| compound | case | functional | remark | log10 of the Eyring rate per bond in s⁻¹ (80 °C, 1 mol/L of etchant) |
|---|---|---|---|---|
| Hf(OH)₃-NHHf(OH)₃ + HF reaction in water (Hf–N cleavage, cluster model of an oxidized Hf nitride surface) | 1 M etchant, 3 more waters treated explicitly, bond from the metal to the incoming group forms first | LC-ωPBE-D3(BJ)/SMD//B3LYP-D4 | this method missed its lab check; the change with temperature is unreliable; the metal has fewer neighbors than in many solids, so may react far more easily than its film; the metal may hold too few waters; ωB97M-V's barriers on metals are below measured ones; forms with a further bridge, which can be much lower, were left out | 2.6 |
| NH₂O⁻-mediated scission of the Si–As bond in SiH₂(OH)–AsH₂ in water (Si:As cluster model) | extra explicit waters: 3, etchant: 1 M, mechanism: associative | PBE0-D3(BJ)/SMD//B3LYP-D4 | this method missed its lab check; the change with temperature is unreliable | 7.3 |